compound  space group  method  N(E) within ~0.2 eV of EF [states/eV per atom]
Ru3Co2Al5 intermetallic  #10  PBEsol  0.659